Q: What does rev-vdW-DF2 give for Ta3TiC2Ge2 (space group P3m1)?
A: The mean density of states in a window of roughly ±0.2 eV centred on E_F is 0.448 states/eV per atom.